rVV10 gives LiScNiSn [F$\bar{4}$3m] a lowest zone-centre optic mode frequency (negative when imaginary) of 161.4 cm^-1.
DFT-LDA predicts that MgSnTe$_2$ [R$\bar{3}$m] has a DOS near E$_F$ (about ±0.2 eV) of 0.051 states/eV per atom.
GGA-PBEsol gives ZrCr$_2$SiC$_4$ [P3m1] (on the lattice of TiCr2SiC4) a lowest zone-centre optic mode frequency (negative when imaginary) of 77.71 cm^-1.
PET-OMat-S (machine-learned potential) predicts that Ag$_2$CdGeS$_4$ [I$\bar{4}$2m] (-1% uniaxial strain along [100]) has an average volume per atom of 23.6 Å3/atom.
HISS gives CH$_2$N$_4$ [P1] a computed E$_{gap}$ of 6.97 eV.
MACE-MPA-0 (machine-learned potential) gives RbTl$_2$NbSe$_4$ [I$\bar{4}$2m] (at 2 GPa) an average volume per atom of 30.1 Å3/atom.
GGA-PBEsol predicts that LiLa$_2$AgO$_2$Se$_2$ [P$\bar{4}$m2] (remark: doubtful: two programs disagree under PBEsol) has a double refraction (n$_e$ − n$_o$) of -0.091.
GGA-PBEsol predicts that Hf$_2$ZrTa$_3$Ti$_6$ [Cmmm] has a Debye temperature (elastic) of 228.5 K.
GFN1-xTB (tight binding) gives B$_4$N$_3$P [Cm] an average volume per atom of 7.4 Å3/atom.
DFT-LDA predicts that LiSiNO [R3m] has an average volume per atom of 9.4 Å3/atom.
r2SCAN meta-GGA gives Sc2ZrPdCu2Al3 [Amm2] an average volume per atom of 17.0 Å3/atom.
r2SCAN meta-GGA gives Al4As3Sb [Pmm2] (+0.5% biaxial strain in the (001) plane) an a of 4.123 Å, a b lattice parameter of 8.255 Å, a c lattice constant of 5.768 Å, a crystal density of 3.844 g cm⁻³, an average nearest-neighbor distance ⟨d$_{NN}$⟩ of 2.491 Å and a shortest Al–X distance (X in the first shell) of 2.455 Å.
r2SCAN meta-GGA gives Ba2ScAlO5 [Imma] a crystal density of 5.292 g cm⁻³, an average nearest-neighbor distance ⟨d$_{NN}$⟩ of 2.077 Å, an a of 5.830 Å, a b lattice parameter of 15.16 Å, a c lattice constant of 6.057 Å and a ⟨d⟩ from the Sc site to its 6 NNs of 2.156 Å.
GGA-PBEsol gives LuPt2Al3 [P6/mmm] (remark: without LO-TO splitting) a maximum zone-center phonon frequency (no LO-TO splitting) of 496 cm^-1.
GFN1-xTB (tight binding) gives Sn4Ge7Si [P3m1] (-1% biaxial strain in the (0001) plane) an energy relative to the unstrained structure of 1.825 meV/atom and an average in-plane stress (σ$_{xx}$ + σ$_{yy}$)/2 (tensile > 0) of -1.027 GPa.
HSE06 hybrid DFT predicts that Cd$_3$Se$_2$Te [P3m1] has a computed E$_{gap}$ of 0.96 eV.